{"formula": "a-InGaZnO4 (low density, 4.75 g/cc)", "case": "O atom (bonded to 4 Zn; 2.63 Å from the defect) at an O vacancy holding one H (charge -1; as H on metal; the missing O was bonded to 1 In and 2 Ga; nearest metals Ga at 1.6 Å, Ga at 1.8 Å, In at 2.3 Å, Zn at 3.2 Å and Zn at 3.2 Å)", "xc": "LAK on r²SCAN geometries", "remark": "such values missed their lab check; a learned potential made the glass; metals trap two of the electrons, and in HSE06 such forms are almost never as stable as charge +1", "nuclear quadrupole coupling constant C_Q of ¹⁷O [MHz]": 2.72}